First-principles data

1. amorphous InGaZnO4 generated with a cooling rate of 3 K/ps, Zn atom (bonded to 4 O; 3.43 Å from the defect) at an O vacancy holding two H (charge 0; as two H on metals; the missing O was bonded to 3 In and 1 Zn; nearest metals Zn at 1.9 Å, In at 2.2 Å, In at 2.2 Å, In at 2.3 Å and Ga at 3.1 Å): HSE06 on r2SCAN geometries (remark: such values missed their lab check; a learned potential made the glass) quadrupole coupling C_Q of ⁶⁷Zn 41.6 MHz